We ran Eliashberg theory (on r2SCAN's linear response, with PBEsol's spin-orbit correction) on HfReSi in P-62m, #189 and found that its γ (r2SCAN, with SOC correction if any) is 2.28 mJ/(mol K²), its superconducting transition temperature from anisotropic Eliashberg theory in r2SCAN, including any correction for spin-orbit coupling is 0.0 K, its electron-phonon mass enhancement parameter λ at the r2SCAN level, after any spin-orbit coupling correction is 0.24, its isotropic Eliashberg Tc (r2SCAN, SOC-corrected where applicable) is 0.0 K, its product λ⟨ω²⟩ of EPC constant and mean square phonon frequency is 167 meV² and its r2SCAN logarithmically averaged phonon energy ħω_log, with the spin-orbit coupling correction if any is 20.7 meV. We ran r2SCAN with the coupling to phonons on GeZr2 in I4/mcm, #140 and found that its γ (r2SCAN, with SOC correction if any) is 4.29 mJ/(mol K²). When GaNTi2 in P63/mmc, #194 is calculated with r2SCAN with the coupling to phonons, the γ (r2SCAN, with SOC correction if any) is 5.03 mJ/(mol K²). When Nb2NiSi2 in Immm, #71 is calculated with r2SCAN with the coupling to phonons, the γ (r2SCAN, with SOC correction if any) is 3.27 mJ/(mol K²). We ran r2SCAN with the coupling to phonons on P2SeTb3 in P-3m1, #164 and found that its γ (r2SCAN, with SOC correction if any) is 3.35 mJ/(mol K²). We ran Eliashberg theory (on r2SCAN's linear response, with PBEsol's spin-orbit correction) on MoTaTe4 in Pmn21, #31 and found that its γ (r2SCAN, with SOC correction if any) is 7.67 mJ/(mol K²), its superconducting transition temperature from anisotropic Eliashberg theory in r2SCAN, including any correction for spin-orbit coupling is 0.1 K, its electron-phonon coupling constant λ is 0.37, its isotropic Eliashberg Tc is 0.0 K, its λ × mean-squared phonon energy from r2SCAN (SOC correction included, if any) is 78 meV² and its r2SCAN logarithmically averaged phonon energy ħω_log, with the spin-orbit coupling correction if any is 10.5 meV. We ran r2SCAN with the coupling to phonons on P3S4Y8 in C2/m, #12 and found that its γ (r2SCAN, with SOC correction if any) is 16.01 mJ/(mol K²). We ran r2SCAN with the coupling to phonons on C3SiZr4 in P63/mmc, #194 and found that its γ (r2SCAN, with SOC correction if any) is 7.06 mJ/(mol K²). We ran Eliashberg theory (on r2SCAN's linear response, with PBEsol's spin-orbit correction) on Nb8Os in I4/mmm, #139 and found that its γ (r2SCAN, with SOC correction if any) is 29.89 mJ/(mol K²), its superconducting transition temperature from anisotropic Eliashberg theory in r2SCAN, including any correction for spin-orbit coupling is 3.4 K, its electron-phonon coupling constant λ is 0.62, its isotropic Eliashberg Tc (r2SCAN, SOC-corrected where applicable) is 3.3 K, its r2SCAN pairing gap variation over the Fermi surface, with spin-orbit correction if any is 39 % and its London magnetic penetration depth of the defect-free crystal (r2SCAN plus any SOC correction) is 41 nm. When Ti4SiN3 in P63/mmc is calculated with r2SCAN with the coupling to phonons, the γ (r2SCAN, with SOC correction if any) is 12.99 mJ/(mol K²). We ran r2SCAN with the coupling to phonons on CNbZr3 in C2/m, #12 and found that its γ (r2SCAN, with SOC correction if any) is 9.63 mJ/(mol K²). When Ca2ScO3 in Immm is calculated with r2SCAN with the coupling to phonons, the γ (r2SCAN, with SOC correction if any) is 5.22 mJ/(mol K²).